Computed values

| compound | symmetry | case | method | result |
|---|---|---|---|---|
| sodium yttrium fluoride (NaYF$_4$) | R$\bar{3}$m, no. 166 | - | PET-MAD-S 1.6 (machine-learned potential) | volume 14 Å^3/atom |
| PtFe$_5$ | Cmmm, no. 65 | - | EAM (force field) | G$_{Hill}$ 88.61 GPa; VRH Young's modulus 233.4 GPa |
| PtCuAl | P3m1, no. 156 | cell parameters taken from CoCuAl | DFT-PBEsol | calculated band gap 0.0 eV |
| Fe$_5$Co$_3$Pt$_2$ | P4/mmm, no. 123 | - | DFT-PBEsol | density of electronic states g(E) within roughly 0.2 eV on either side of the Fermi level 0.785 states/eV per atom; spin polarisation near the Fermi level -56.40 %; largest local spin magnetic moment μ$_{spin}$ 2.941 Bohr magnetons |